gallium nitride, arsenic substituting for nitrogen paired with manganese substituting for gallium, charge 0, spin 2, about C3v symmetry, nucleus: Mn with 3 N at 1.99 to 2.00 Å and 1 As at 2.31 Å, part of the defect and with the most spin / PBEsol on HSE06 geometries (remark: not checked against measurements) / manganese-55 quadrupolar coupling constant 117 MHz